Calculated properties

crystal; symmetry; system; method; remark; result
the aqueous cleavage of the Ga-P bond of Ga(OH)2(H2O)-PH2 (a cluster model of GaP) by OH⁻; -; 6 further explicit waters, etchant at 1 mol/L, hydrolysis; PBE0-D3(BJ)/SMD//B3LYP-D4; "this method missed its lab check; the change with temperature is unreliable; the metal has fewer neighbors than in many solids, so may react far more easily than its film; the metal may hold too few waters; ωB97M-V's barriers on metals are below measured ones"; log10 of the Eyring rate per bond in s⁻¹ (80 °C, 1 mol/L of etchant) 0.5
MoOCl3/Mo(110); -; -; r2SCAN+rVV10//rev-vdW-DF2; "the same calculation in rev-vdW-DF2 missed its lab check; some starts fell apart, so it may be short-lived"; "adsorption energy (negative if bound) -5.81 eV; formation energy (against Mo(s), HCl(g), H2O(g) and H2(g)) -6.29 eV"
elemental silicon; Fd-3m, cubic; ordered alloy with Ge substituting for 1 of 2 Si atoms, neutral SiGe cell of symmetry F-43m, in tension along [111], other stresses relaxed; r2SCAN meta-GGA; -; "transverse strain (along [1-10], at 15% tensile strain) -1.2 %; transverse strain (along [1-10], at 17.5% tensile strain) -1.3 %; transverse strain (along [1-10], at 20% tensile strain) -1.4 %; transverse strain (along [1-10], at 22.5% tensile strain) -1.5 %"
two-atom system of uncharged B and Ag in free space; -; lowest electronic state found, head-on collision, by centre-of-mass energy; scalar-relativistic MP2; not checked against measurements; "distance of closest approach (at 1 eV) 1.477 Å; distance of closest approach (at 3 eV) 1.392 Å; distance of closest approach (at 10 eV) 1.225 Å; distance of closest approach (at 30 eV) 1.023 Å; distance of closest approach (at 100 eV) 0.796 Å; distance of closest approach (at 300 eV) 0.597 Å"
monoclinic P21/c polymorph of ZrO2 doped with lanthanum (12.5% of metal sites, each cation plane normal to the polar phase's b axis filled before the adjacent one is started) and compensated by oxygen vacancies (3.12% of oxygen sites); -; stress-free, Zr28La4O62 cell; DFT-LDA; not checked against measurements; energy relative to the polar Pca21 phase -2.5 meV per formula unit
gas-phase dissociation iPr-fmd → (CH3)2CHNCH + NiPr; -; parent molecule: the neutral radical of the N,N'-diisopropylformamidinato ligand; CCSD(T)//ωB97X-D3(BJ); not checked against measurements; bond dissociation energy at 0 K 3.63 eV
fluorinated MgO(111), with 13.1 bridging F per nm²; -; "band of the antisymmetric Mg-F stretch of F bonded to three Mg (mixed with the motion of the slab's own bonds; 15 modes per cell), 0.9 nm² cell"; DFT (PBEsol); "not checked against measurements; rough, from few k-points"; infrared intensity (per cell, summed over both in-plane directions) 5000 km/mol
CaZn5; P6/mmm; -; r2SCAN + Boltzmann transport; this method missed its lab check; "phonon-limited resistivity at 673 K (along a) 33.3 μΩ cm; phonon-limited resistivity at 673 K (along c) 21.7 μΩ cm; phonon-limited resistivity at 673 K (averaged over directions) 28.3 μΩ cm"
clean Ru(0001) surface; -; "TiCl4 adsorbed on a full inhibitor layer of bis(dimethylamino)dimethylsilane (bound by SiMe2(NMe2)2 → SiC6H17N2* + ½ H2; 1.9 per nm²), less one molecule per cell,, 1.57 nm² cell"; rev-vdW-DF2//r2SCAN+rVV10; not checked against measurements; molecular adsorption energy (negative if bound) -2.97 eV
bare r-TiO2(110) (r = rutile); -; "etch step *Ti + *OH + HCl(g) → *Ti-Cl + H2O(g) (HCl turning OH into H2O; once the site has reacted with 1 HCl), 1.15 nm² cell"; HSE06-D3(BJ)//r2SCAN+rVV10; "not checked against measurements; a better way to the gas may need less; no saddle was found; sensitive to the slab's thickness"; overall barrier (largest rise from any state to a later one, desorption included) 1.86 eV
OH-terminated amorphous InGaZnO4 (6.9 OH nm⁻²); -; "O atom (in HMoO3; bonded to Mo, and to Ga of the surface) of the adsorbed product of the step O-MoO2Cl* + H2O → O-MoO2(OH)* + HCl (earlier: MoO2Cl2 binds at O-H and loses Cl as HCl), coverage 0.86 per nm²"; r2SCAN ΔSCF on r2SCAN+rVV10 geometries; "not checked against measurements; one small patch, and a learned potential made the glass; the surface is metastable, as it has a lower form; the product may have lower forms"; "core-level O 1s binding-energy shift (relative to O bonded to Mo in gaseous MoO2Cl2) -2.32 eV; initial-state part of the O 1s shift (relative to O bonded to Mo in gaseous MoO2Cl2) -1.17 eV; final-state (screening) part of the O 1s shift (relative to O bonded to Mo in gaseous MoO2Cl2) -1.15 eV"
rearranged form of amorphous SiO2 with F; -; one impact of a neutral 25 eV Cl atom, incident along the normal, on a line that passes 0.56 Å from F 1.4 Å below the top and 0.92 Å from Si 2.3 Å below the top, slab at 0 K, depths below the host's highest atom, negative above it; r2SCAN molecular dynamics; "one trajectory, not a mean; a learned potential made the glass"; "distance from the projectile to its nearest atom (at 39.7 fs) 1.90 Å; distance from the projectile to its nearest atom (at 60.7 fs) 2.47 Å; distance from the projectile to its nearest atom (at 102.2 fs) 2.25 Å; distance from the projectile to its nearest atom (at 140.7 fs) 2.24 Å; distance from the projectile to its nearest atom (at 176.7 fs) 2.01 Å; distance from the projectile to its nearest atom (at 218.7 fs) 2.09 Å"